1. MgPbO3 (R3c): PBE0@PBE calculated smallest direct gap 2.456 eV
2. AlSb (F-43m): rSCAN heat of formation -0.29 eV atom⁻¹; vs expt.: formation enthalpy -0.261 eV/atom (298 K)
3. TaW$_{2}$CN$_{2}$ (P-6m2): rSCAN DOS near E$_{F}$ (about ±0.2 eV) 0.293 states/eV per atom
4. InB$_{3}$N$_{4}$ (Pmm2): PBE+D3(BJ) (remark: without LO-TO splitting) ω$_{max}$(Γ) 1570 cm-1